Calculations on a neutral missing sulfur atom (next to 3 W) in NbW3S4Se4 (P-6m2) (supercell of 36 atoms) with r2SCAN+rVV10 yield a mean outward shift of the defect site's first shell of neighbours of -0.019 Å and a largest shift of a host atom of 0.029 Å. Calculations on Sr7In3O2 (P2/m) with DFT-HSE06 yield a density of states within about 0.4 eV of the Fermi level of 0.340 states/eV per atom. Calculations on germanium on the platinum site in Cu3Au-type TiPt3 (sublattice concentration 1/24) with DFT-r2SCAN yield a lattice constant a of 3.923 Å, a mean distance from the doped site to its 12 nearest neighbours of 2.780 Å and a change in volume per atom of 0.185 %. Calculations on Pt5NiCu6 (Immm) with PBEsol+DMFT yield a largest lasting moment of a d shell in the paramagnet of 0.608 μB, a largest instantaneous moment of a d shell of 1.032 μB and a mass enhancement of the quasiparticles of 1.281. Calculations on V2CAs2 (R-3m) with HSE06+D3(BJ) (remark: doubtful: it includes the strain energy of another functional's geometry) yield a formation energy of -0.43 eV/atom. With DFT-r2SCAN, we obtain for HfZr2CN2 (I4/mmm) a formation energy of -1.71 eV/atom. Calculations on Sc2ZrAl6 (P6/mmm) with SG4 yield a density of states within about 0.2 eV of the Fermi level of 0.335 states/eV per atom. Calculations on a neutral missing sulfur atom (site 3 of 5) in Hf2SnS5Te (P3m1) (supercell of 36 atoms) with HSE06+D3(BJ) yield a density of states within about 0.4 eV of the Fermi level of 0.157 states/eV per atom. With r2SCAN+rVV10, we obtain for the Rb2NiCl5 (100) surface (I4mm) (d_slab = 10.5 Å) a surface energy of 0.23 J/m2. Calculations on a neutral Ba vacancy in Ba2IrAgN (P4/mmm) (30-atom cell, from the pure elements) with DFT-PBEsol yield a formation energy of 2.66 eV. With DFT-HSE06, we obtain for the NbMo2 (110) surface (I4/mmm) (d_slab = 6.7 Å) a calculated band gap of 0.00 eV. Calculations on the orthorhombic yttrium indium oxide (001) surface (d_slab = 10.9 Å) with MACE-MPA-0 (machine-learned potential) yield a surface energy of 1.29 J/m2. Calculations on the (010) surface of Al3PAs2 (Imm2) (17.9 Å film) with DFT (LDA) (remark: doubtful: it includes the strain energy of another functional's geometry) yield a surface energy of 0.92 J/m2. Calculations on Mn2CoAl2B2 (Cmmm) with DFT-PBEsol (remark: without LO-TO splitting) yield a highest zone-center phonon of 916 cm-1. With DFT-r2SCAN, we obtain for a neutral Si vacancy (site 1 of 6) in SnSi3C (R3m) (40-atom cell, from the pure elements) a formation energy of 1.66 eV. With DFT-HSE06, we obtain for a slab model of the (001) surface of WPd4 (thickness ≈ 8 Å, Ag substituted for the outermost Pd) a density of states within about 0.2 eV of the Fermi level of 0.740 states/eV per atom. Calculations on the Pt2Cu (001) surface (I4/mmm) (d_slab = 16.7 Å) with DFT-HSE06 (remark: doubtful: it includes the strain energy of another functional's geometry) yield a surface energy of 1.96 J/m2. Calculations on MgAg2SnSe4 (C2) with DFT-r2SCAN yield an electron effective mass of 0.12 m_e. Calculations on neutral platinum on the aluminum site in RuPtNi2Al4 (P4/mmm) (pure-element reservoirs, 32-atom supercell) with DFT-PBEsol yield a formation energy of 0.98 eV. Calculations on manganese on the titanium site (site 4 of 4) in Ti4Ru2NiAl9 (P4mm) (sublattice concentration 1/8) with DFT-PBEsol yield a density of states within about 0.4 eV of the Fermi level of 0.696 states/eV per atom, a spin polarisation near the Fermi level of -5.11 %, a net spin moment of the cell of 2.062 μB and a largest spin moment on one atom of 2.683 μB. With DFT-r2SCAN, we obtain for the (110) surface of Heusler YAu2In (Fm-3m) (9.7 Å film) a density of states within about 0.2 eV of the Fermi level of 0.543 states/eV per atom. Calculations on indium on the gallium site (site 3 of 3) in La2IrPt3Ga4 (C222) (sublattice concentration 1/12) with PET-OMat-S (machine-learned potential) yield a substitution energy of 0.98 eV. With DFT-PBEsol, we obtain for the In2VO5 (001) surface (Cmcm) (d_slab = 15.4 Å) a density of states within about 0.2 eV of the Fermi level of 0.214 states/eV per atom, a spin polarisation near the Fermi level of 91.61 % and a largest spin moment on one atom of 1.049 μB. With PET-OMAD-S (machine-learned potential), we obtain for Zr3TeSe2 (R32) a shear modulus (Hill average) of 70.27 GPa, a Young's modulus (Hill average) of 174.7 GPa, a highest zone-centre vibration of the computed cell of 250.6 cm⁻¹, an energy of mixing from ZrTe and ZrSe in the P-6m2 structure of 46.38 meV/atom, a Poisson's ratio (Hill average) of 0.243 and a longitudinal speed of sound in a polycrystal of 5.278 km/s. With DFT-r2SCAN, we obtain for CdSn5Te6 (C2/m) a lattice constant a of 7.735 Å, a lattice constant b of 13.41 Å and a lattice constant c of 7.743 Å. Calculations on Hf substituting for Ta in K2TaNbO6 (Cm) (1 in 4) with DFT-r2SCAN yield a lattice constant a of 5.712 Å, a lattice constant b of 5.701 Å, a lattice constant c of 8.008 Å, a mean distance from the doped site to its 6 nearest neighbours of 2.080 Å and a change in volume per atom of 1.464 %. With DFT-HSE06, we obtain for WRuB4 (P-6m2) a density of states within about 0.2 eV of the Fermi level of 0.246 states/eV per atom. With SCAN+rVV10, we obtain for a (0001)-oriented surface of YF3 (yttrium fluoride) (P-3c1) (d_slab = 10.4 Å) a calculated band gap of 8.07 eV. With MACE-MPA-0 (machine-learned potential), we obtain for HfTiNb4Ga6 (C2/m) a transverse speed of sound in a polycrystal of 2.534 km/s and an elastic Debye temperature of 331.1 K. Calculations on the (10-11) surface of La2Pd6In (P-3m1) (3.9 Å film) with DFT-r2SCAN yield a density of states within about 0.2 eV of the Fermi level of 0.509 states/eV per atom. Calculations on the RbLiRuF6 (11-20) surface (P312) (d_slab = 7.9 Å) with DFT-HSE06 yield an electron affinity of 5.61 eV. With r2SCAN+rVV10, we obtain for molybdenum at a substitutional site in trigonal selenium (x_Mo = 5.56%) a lattice constant c of 5.017 Å, a mean distance from the doped site to its 2 nearest neighbours of 2.466 Å and a change in volume per atom of -6.764 %.